First-principles data

| crystal | symmetry | system | method | remark | result |
|---|---|---|---|---|---|
| trigonal HgCdBeS₃ | P3m1 | - | r²SCAN | - | lattice parameter a 3.906 Å; cell length c 9.881 Å; mass per unit volume 5.318 g/cc; avg. NN distance r_NN 2.316 Å |
| trigonal Rh₂BaS₆ | P-31m | - | PET-OMAD-S (machine-learned potential) | - | E_form -0.57 eV per atom |
| hexagonal GaFe₆Si | P-6m2 | - | PBEsol | - | electronic density of states near the Fermi level (within about 0.2 eV) 0.822 states/eV per atom; near-E_F spin polarization -7.97 %; maximum site-projected spin moment 2.065 μ_B |
| tetragonal SnNb₂Ti | P4₂/mmc | - | HISS | without LO-TO splitting | highest Γ-point phonon frequency 313 1/cm |
| tetragonal SrSnO3 | I4/mcm | -3.6% uniaxial strain along [110] | HSE06 | - | reflectance at 589 nm 9.422 %; refractive index at 589 nm 1.886; imaginary part of the refractive index at 589 nm 0.000; refractive index at 193 nm 2.099; imaginary part of the refractive index at 193 nm 0.234 |
| LiIrSn2O6 | R3 | on the lattice of LiIrPb2O6 | LDA | - | calculated band gap 0.00 eV |
| CTe2 | P42/mnm | at 1.5 GPa | MS2 | - | calculated band gap 0.23 eV |
| rhombohedral Ge₅SSe₃Te | R3m | R3m order with 7% unlike pairs | r²SCAN | - | mass per unit volume 5.280 g/cc; avg. NN distance r_NN 2.643 Å; lattice parameter a 3.949 Å; cell length c 106.1 Å |
| GaTi₂C MAX phase | - | -1.2% uniaxial strain along [0001] | PET-OMAD-S (machine-learned potential) | - | ΔE vs. the undeformed cell 1.340 meV atom⁻¹; uniaxial stress σ (positive in tension) -2.712 GPa |
| CuSiP2 | I-42d | -2.4% uniaxial strain along [100] | r²SCAN | - | cell length c 10.26 Å; mass per unit volume 3.612 g/cc; avg. NN distance r_NN 2.254 Å; shortest Si–neighbor distance in the first coordination shell 2.254 Å; longest Si–X distance (X = first-shell neighbor) 2.261 Å; avg. transverse strain ε_T 1.111 % |
| rhombohedral Sb₄Te₃ | R-3m | -3% uniaxial strain along [11-20] | LDA+SOC | doubtful: it relaxed to a cell whose proportions differ from the given one's by over 8% | ΔE vs. the undeformed cell 4.147 meV atom⁻¹; uniaxial stress σ (positive in tension) -1.457 GPa |
| WAl12 | Im-3 | - | HSE03 | - | calculated band gap 0.00 eV |
| monoclinic Al₅TaTi₆ | P2/m | - | PBEsol | - | electronic density of states near the Fermi level (within about 0.4 eV) 0.835 states/eV per atom |
| triclinic C₆H₁₂AgN₂O₈ | P-1 | at 2 GPa | mTASK | doubtful: the average over energy may be far from the value at the Fermi level itself, and can even change the other way | electronic density of states near the Fermi level (within about 0.4 eV) 0.097 states/eV per atom |
| Sr2TaZrO6 | R-3 | on the lattice of Ca2TaZrO6 | PBEsol | - | electronic density of states near the Fermi level (within about 0.2 eV) 0.197 states/eV per atom |
| ErNiSb | F-43m | on the lattice of ErNiBi | PBEsol+U+SOC | - | net spin moment 0.95 μB per atom |